Simulation summary

Crystal & Space group & Case & Method & Remark & NH3 dissociation barrier relative to the adsorbed molecule at the r2SCAN level [eV] & Dissociative adsorption barrier of gas-phase NH3 (r2SCAN) [eV] & Adsorption energy ΔE_ads of NH3 dissociated into neighboring fragments, calculated with r2SCAN [eV] & r2SCAN transition-state energy for NH3 dissociation [eV] \\
\hline
LaMgNi2Ge2 & P-3m1 & (10-12) surface & DFT-r2SCAN & on (10−12), nearest to Ge and La & 1.30 & 0.37 & -0.52 & 0.373 \\